{"formula": "Er2Mg2Rh", "sg": "I4/mmm, No. 139", "xc": "r²SCAN", "shear modulus [GPa]": 24, "Young's modulus [GPa]": 64}
{"formula": "Mg5SeS4", "sg": "R-3m", "case": "temperature: 900, bands: hse06, carriers: electrons, doping: 19", "xc": "phonons at Γ and the response to a field (r2SCAN)", "static permittivity, as AMSET was given it": 15.1, "polar phonon's effective energy [meV]": 48}
{"formula": "Zr6NiGa2", "sg": "P-62m, No. 189", "xc": "r²SCAN", "net moment [μB/atom]": 0.10}
{"formula": "Fe3GaSi2", "sg": "P-3m1, No. 164", "xc": "r²SCAN", "density [g/cm³]": 7.66, "energy above competing phases [meV/atom]": 105, "cohesive energy [eV/atom]": 4.48, "states at Fermi level [per eV per atom]": 0.37}
{"formula": "Mg2HgTe3(312) surface", "sg": "Imm2, No. 44", "xc": "r²SCAN", "surface energy [J/m2]": 0.30}
{"formula": "Ag2Si", "sg": "Fm-3m, No. 225", "xc": "r²SCAN", "spin polarisation of the current, negative for the minority spin [%]": 0.00, "lowest plasma frequency of any direction [eV]": 8.40, "highest plasma frequency of any direction [eV]": 8.40, "resistivity times mean free path [10⁻¹⁶ Ω m²]": 8.1, "resistivity times mean free path, along the best axis [10⁻¹⁶ Ω m²]": 8.1, "resistivity times mean free path, along the worst axis [10⁻¹⁶ Ω m²]": 8.1}
{"formula": "Sc3NSe3", "sg": "Pnma, No. 62", "xc": "HSE06", "energy of formation [eV/atom]": -1.88}
{"formula": "BaSrMgSb2", "sg": "Cmc21, No. 36", "xc": "r2SCAN+rVV10", "net moment [μB/atom]": 0.00}